Simulation summary

Calculations on a Cu1 In3(110) slab (space group P21/m) (3.5 Å film) with r²SCAN+D4 yield a density of states within about 0.2 eV of the Fermi level of 0.426 states/eV per atom.

Calculations on a Cu2 Mg3 Rh1(10-10) slab (space group P-3m1) (11.4 Å film) with r²SCAN+D3(BJ)-ATM yield a calculated band gap of 0.00 eV.

Calculations on a Mo1 Nb1 V2(110) slab (space group P4/mmm) (6.5 Å film) with HSE12 yield a calculated band gap of 0.00 eV.

Calculations on Ag2 Bi1 In1 Sn1 (space group P3m1) with PET-MAD-S 1.6 (machine-learned potential) yield a formation energy of 0.06 eV per atom.

With PET-OMat-S (machine-learned potential), we obtain for a neutral hafnium monovacancy in Bi1 Cu1 Hf1 S4 (space group Imma) (28-atom cell, from the pure elements) a formation energy of 6.96 eV.

Calculations on Ga4 La2 Sn1 Zn3 (space group C222) with r2SCAN yield a density of states within about 0.4 eV of the Fermi level of 0.273 states/eV per atom.

With optB86b-vdW, we obtain for an In3 Mg1 Sr1(100) slab (space group I-4m2) (9.3 Å film) (remark: doubtful: it includes the strain energy of another functional's geometry) a surface energy of 0.80 J/m².

Calculations on Al4 Cr3 Mn4 Mo4 W1 (space group P-43m) with SevenNet-0 (machine-learned potential) yield a formation energy of -0.14 eV per atom.

Calculations on a substitutional nickel impurity at the iron site in Fe1 In8 La2 (space group P4/mmm) (1 in 4) with r2SCAN (remark: not the ground state) yield a substitution energy of -0.97 eV.

Calculations on a substitutional arsenic impurity at the tellurium site in Ga2 Se2 Te1 (space group I41md) (1 in 6) with HSE06 yield a calculated widest gap near the Fermi level of 1.267 eV, a calculated gap between filled and empty levels of 1.267 eV, a net spin moment of the cell of 1 μB and a largest spin moment on one atom of 0.459 μB.

Calculations on the (100) surface of YHfSb (space group P4/nmm) (8.5 Å film) with LDA yield a density of states within about 0.2 eV of the Fermi level of 1.217 states/eV per atom.

Calculations on Mn substituting for Ni in BiNiF6 (space group R-3) (1 in 4) with MS0 (remark: doubtful: it includes the strain energy of another functional's geometry) yield a substitution energy of -4.07 eV.

With BEEF-vdW, we obtain for the (11-20) surface of CdHgZn3Te5 (space group R3m) (6.6 Å film) an electron affinity of 4.04 eV.

With PBEsol, we obtain for a (100) surface slab of Ag1 Hf1 Nb1 (about 8 Å thick, with Cu for the outermost Ag) a work function of 3.74 eV.

Measurements on Bi2Se3 (R-3m) find a density of 7.51 g/cm³ (298 K). With HSE06+D3, we obtain for bismuth selenide (Bi2Se3) (space group P-3m1) a lattice constant a of 4.127 Å, a lattice constant c of 10.11 Å, a density of 7.294 g/cm³, a mean distance to the nearest neighbour of 2.883 Å and a mean distance from Bi to its 6 nearest neighbours of 2.952 Å.

With EV93, we obtain for a Na1 Po1 Se2(101) slab (space group I41/amd) (16.0 Å film) a work function of 3.69 eV.

With PBEsol, we obtain for Cu1 Mo2 Ni2 Pt6 W1 (space group Cmmm) a formation energy of -0.25 eV per atom.

With rVV10, we obtain for a substitutional bismuth impurity at the zirconium site (next to 6 Te) in Se2 Te4 Zr3 (space group P-3m1) (1 in 12) a substitution energy of 3.06 eV.

With PBEsol, we obtain for Al2 Ge2 La1 (space group P-3m1) a density of states within about 0.4 eV of the Fermi level of 0.369 states/eV per atom.

Calculations on a substitutional iodine impurity at the selenium site in Ge1 Hg1 K2 Se4 (space group I-42m) (1 in 16) with HSE06 yield a substitution energy of 0.89 eV.

Calculations on the (11-20) surface of Mg4CdTe5 (space group R3m) (6.8 Å film) with PBEsol yield a surface energy of 0.37 J/m².

Calculations on a substitutional lead impurity at the lithium site (site 1 of 2) in wurtz-kesterite Li2ZnSnSe4 (1 in 8) with SCAN+rVV10 yield a net spin moment of the cell of 1 μB and a largest spin moment on one atom of 0.197 μB.

Calculations on a two-dimensional structure of zirconium tetrafluoride (ZrF4) (space group Ccce) (1 layer) with r²SCAN+D3(BJ)-ATM yield an ionization energy of 10.35 eV.

With HSE06, we obtain for H1 K2 Rb1 Te1 (space group P4/mmm) a lattice constant a of 5.424 Å and a lattice constant c of 5.528 Å.